formula	symmetry	theory	shear modulus μ [GPa]	E [GPa]
RuAc₅S₄	I4/m	r²SCAN	28	72
Ti2V3CrB2C4	Amm2	r²SCAN	202	484
SrV₂O₁₀As₂	P2₁2₁2₁	r2SCAN+U	48	122
Ga₂SiTe	P4̄m2	r2SCAN+rVV10	36	91